Simulation summary

Crystal	Symmetry	System	Theory	Remark	Result	expt.
CaZrTeO6	No. 149	-	r²SCAN	-	c33 106.2 GPa; c44 43.57 GPa; ν_H 0.290; polycrystalline P-wave velocity 6.008 km/s; isotropic aggregate V_S 3.265 km/s; Debye temperature from elastic wave velocities 452.9 K	-
C4H7N3S2	P21/c	-	r2SCAN+rVV10	doubtful: the cells may differ in a second way, such as a distortion that only some of them made, so their differences needn't come from the stated change	orientationally averaged effective hole mass (harmonic average) 1.253 m_0	-
LaCu3Al2	P6/mmm	on the lattice of LaAg3Al2	HSE	-	theoretical E_gap 0.00 eV	-
Zr10PdPt	No. 12	-	r2SCAN+SOC	-	ΔE_f -0.26 eV/atom	-
Hf2Te	C2/m	+1% biaxial strain in the (001) plane	HSE	-	near-Fermi-level density of states (DOS, window half-width ≈ 0.4 eV) 0.477 states/eV per atom; elastic strain energy 2.525 meV per atom; average in-plane normal stress (+ tensile, − compressive) 1.635 GPa	-
Ti5TaFe6	No. 71	-	r²SCAN	-	theoretical E_gap 0.00 eV	-
Zr2TiWN4	No. 12	ε_biax = -1.5% in the (100) plane	PET-OMat-S (machine-learned potential)	-	elastic strain energy 6.074 meV per atom; average in-plane normal stress (+ tensile, − compressive) -5.879 GPa	-
ZrTiSe2Te2	No. 164	-	HSE	doubtful: it includes the strain energy of another functional's geometry	ΔE_f -1.11 eV/atom	-
PdPbS4	No. 10	-	r2SCAN+D3(BJ)	-	theoretical E_gap 0.00 eV	-
Sr2MgBr6	No. 12	-	r2SCAN+D3(BJ)	-	electron band mass 0.38 m_0	-
Ni3Fe	P63/mmc	-	HSE	-	theoretical E_gap 0.00 eV	-
C6HF5O	No. 9	-	PBEsol+D3(BJ)	-	theoretical E_gap 2.77 eV	-
Sr2GeO4	No. 70	+1.6% strain along [100], no Poisson relaxation	HSE	-	theoretical smallest valence-to-conduction band gap at the same k-point 5.261 eV	-
Zn2Sb2O7	No. 12	+2.4% strain along [001], no Poisson relaxation	HSE	-	theoretical E_gap 3.41 eV	-
MnAl2	No. 123	-	r²SCAN	doubtful	incompressibility 90 GPa	-
A7 P	R-3m	-3% biaxial strain in the (0001) plane, other dimensions held	LDA	-	reflectance (589 nm) 64.00 %; n at 589 nm 4.939; imaginary refractive index (589 nm) 4.427; n at 193 nm 1.066; imaginary refractive index (193 nm) 3.257	unstrained P (yellow, I-43m): refractive index 2.1442 (at 589 nm, 298 K)
TaNbInB	No. 164	-	GGA-PBEsol	-	incompressibility 164 GPa	-
WPd3	No. 221	-	HSE	doubtful: it includes the strain energy of another functional's geometry	ΔE_f 0.22 eV/atom	-
chalcopyrite CdGeP2	-	ε_biax = +2.4% in the (110) plane	LAK	-	median of the energy distribution of optical transitions 4.157 eV; elastic strain energy 11.37 meV per atom; average in-plane normal stress (+ tensile, − compressive) 3.189 GPa	-
RbLi2BrCl2	No. 71	-	GGA-PBEsol	-	V/N 23.8 A^3/atom	-
COS	R3m	-1% biaxial strain in the (10-10) plane	r2SCAN+rVV10	-	V/N 19.5 A^3/atom	-
VMo3Au2	No. 1	lattice fixed to that of Nb3VAu2	LDA	-	near-Fermi-level density of states (DOS, window half-width ≈ 0.2 eV) 0.821 states/eV per atom	-
Ca2Au4Zn3Ga	P-4m2	-	vdW-DF-C09	doubtful	near-Fermi-level density of states (DOS, window half-width ≈ 0.2 eV) 0.421 states/eV per atom	-
YIrP	No. 187	-	LDA	-	near-Fermi-level density of states (DOS, window half-width ≈ 0.2 eV) 0.676 states/eV per atom; mean carrier speed at the Fermi energy 4.717 10⁵ m/s	-
SrIr2Si2	No. 139	uniaxial [100] strain of -3%	r²SCAN	-	near-Fermi-level density of states (DOS, window half-width ≈ 0.2 eV) 0.255 states/eV per atom; elastic strain energy 12.70 meV per atom; applied uniaxial stress (σ > 0 for tension) -7.335 GPa	-
BaAgN	C2/c	+2.4% uniaxial strain along [010], other dimensions held	GGA-PBEsol	-	elastic strain energy 3.101 meV per atom; applied uniaxial stress (σ > 0 for tension) 2.018 GPa	-
MgPbSSe	No. 187	ε_biax = -0.8% in the (0001) plane	HSE06@PBE	-	theoretical E_gap 1.06 eV	-
Ba2CaSb2	No. 164	lattice fixed to that of Ba2SrSb2	HSE12	-	theoretical smallest valence-to-conduction band gap at the same k-point 0.995 eV	-
NaLi2MoF6	R-3	-	MS1	doubtful: it includes the strain energy of another functional's geometry	ΔE_f -2.68 eV/atom	-
Mg2GeO4	P-3m1	-	PBEsol+D3	-	electron band mass 0.37 m_0	-
La2CoAg	P21/m	+1.5% uniaxial strain along [010]	r²SCAN	-	V/N 25.4 A^3/atom	-
Ba4GeTeIBr	No. 74	50% unlike-species pairs, Imma ordering	r²SCAN	-	V/N 43.0 A^3/atom	-